Simulation summary

Y₃AuAl₃Si₂ in P6̄2m was studied in SevenNet-l3i5 (machine-learned potential), where its lowest ω_opt(Γ) (< 0 if imaginary) equals 73.10 cm-1. Within LDA, CdZn3Se4 in I-42m is found to have a volume per atom of 23 Å³ per atom. the (001) BaAgSbSe₃ surface in P2₁/m (9.0 Å film) was studied in PBEsol, where its electron affinity (EA) equals 4.0 eV. Neutral Se_Pt (site 1 of 3) in ordered PtSe₁.₆Te₀.₄ in P3̄m1 (45-atom cell) was studied in vdW-DF3-opt2, where its D(E) averaged from about 0.4 eV below to about 0.4 eV above EF equals 0.307 states/eV per atom. the (110) V₄CrMn₃ surface in P4/mmm (10.1 Å film) was studied in PBEsol, where its D(E) averaged from about 0.2 eV below to about 0.2 eV above EF equals 0.976 states/eV per atom. Within r2SCAN, La₃Pt₃InGaSn in Pm is found to have a volume per atom of 23 Å³ per atom. the (111) Rb₂MnI₆ surface in Fm3̄m (6.4 Å film) was studied in HSE06, where its highest spin magnetic moment among all atomic sites equals 4.003 Bohr magnetons. A two-dimensional crystal of SnGeS₃ in P2₁/c (1 layer) was studied in LDA, where its IP equals 5.5 eV. Within r2SCAN, Pd₃NiSi₄ in Pm is found to have a crystal density of 7.217 g/cm3, a nearest-neighbor distance averaged over all atoms of 2.378 Å, a lattice constant a of 5.480 Å, a b lattice parameter of 3.417 Å, a c lattice constant of 6.026 Å and an interaxial angle β in the conventional cell of 90.18 degrees. Ta_Y in YIr₂ in P6₃/mmc (25% Ta) was studied in r2SCAN+SOC, where its D(E) averaged from about 0.4 eV below to about 0.4 eV above EF equals 0.684 states/eV per atom. Within PBEsol, neutral V_C (next to 1 Si and 3 Ti) in TiSi₂NbC₄ in P3m1 (32-atom cell, from the pure elements) is found to have an energy of formation of 1.0 eV. Pt_Ir in Y₂IrPd₃Ga₄ in P4̄m2 (1 in 4) was studied in r2SCAN, where its ΔE_sub equals -0.5 eV. Lu_Y in Y₃Sc₂Sb₃ in P6₃/mcm (1 in 12) was studied in EV93, where its D(E) averaged from about 0.4 eV below to about 0.4 eV above EF equals 0.797 states/eV per atom. Within PBEsol+SOC, the (100) surface of Ir2CoZn in I-4m2 (3.7 Å film) is found to have a magnetic moment of 0.3 μ_B/atom. Within PBEsol, the (101) surface of SrRh2As2 in I4/mmm (15.2 Å film) is found to have a work function Φ of 4.2 eV. B11 TiAu in P4/nmm was studied in mBEEF, where its D(E) averaged from about 0.4 eV below to about 0.4 eV above EF equals 0.542 states/eV per atom. Within r2SCAN, the (110) ScV₂ surface in I4/mmm (11.2 Å film) is found to have a surface energy per unit area of 2.1 J/m2. Within PBEsol, vanadium at the Y position in yttrium hexaboride (YB₆) in Pm3̄m (1 in 8) is found to have a lattice constant a of 4.082 Å, an average distance from the impurity site to the 24 nearest atoms of 3.063 Å and a volumetric strain based on volume per atom of 0.484 %. the (110) BaSr₂Zn surface in P4/mmm (5.6 Å film) was studied in SOGGA (remark: doubtful), where its D(E) averaged from about 0.2 eV below to about 0.2 eV above EF equals 1.240 states/eV per atom. Within PBEsol+SOC, the (0001) MnNi₃ surface in P6₃/mmc (4.0 Å film) (remark: doubtful) is found to have a D(E) averaged from about 0.2 eV below to about 0.2 eV above EF of 1.096 states/eV per atom. the (110) ordered PdIn₀.₅Ga₀.₅ surface in P4/mmm (4.3 Å film) was studied in HSE06, where its D(E) averaged from about 0.2 eV below to about 0.2 eV above EF equals 0.376 states/eV per atom. Within r2SCAN, the (101) CaTaIr surface in P4/nmm (11.2 Å film) is found to have a D(E) averaged from about 0.2 eV below to about 0.2 eV above EF of 0.870 states/eV per atom. Within v2-sregTM, ZrNb2C3 in Immm is found to have a D(E) averaged from about 0.2 eV below to about 0.2 eV above EF of 0.320 states/eV per atom. V substituting for Se (site 2 of 2) in β-SeO2 in Pmc21 (1 in 8) was studied in r2SCAN-L (remark: doubtful: it includes the strain energy of another functional's geometry), where its ΔE_sub equals -4.7 eV. Within r2SCAN, neutral V_P in CoP₂O₇ in C2 (30-atom cell, from the pure elements) (remark: doubtful) is found to have an energy of formation of 12.0 eV. A (100)-oriented slab of LaPtAuAl₂ (about 9 Å thick (on the ordered crystal's own axes), with Mg for the outermost Al) was studied in HSE06, where its work function Φ equals 3.6 eV. the (100) ThAu₂Si₂ surface in I4/mmm (4.3 Å film) was studied in r2SCAN, where its D(E) averaged from about 0.2 eV below to about 0.2 eV above EF equals 0.429 states/eV per atom. ZrNb2N in P4/nmm was studied in r2SCAN, where its volume per atom equals 15 Å³ per atom. Sn_Sb in Bi₂Sb₂S₃ in R3̄m (1 in 8) was studied in SCAN+rVV10, where its ΔE_sub equals 0.5 eV. Within r2SCAN, the (100) HfTiNiSi₂ surface in I4̄m2 (3.8 Å film) is found to have an electron affinity (EA) of 3.3 eV. Al₃B₂As₅ in R3m was studied in r2SCAN, where its volume per atom equals 19 Å³ per atom. Within r2SCAN, neutral Sn_Ga (4-fold site) in Ca₂Au₄Ga₃Sn in P4̄m2 (30-atom cell, from the pure elements) is found to have an energy of formation of 0.2 eV.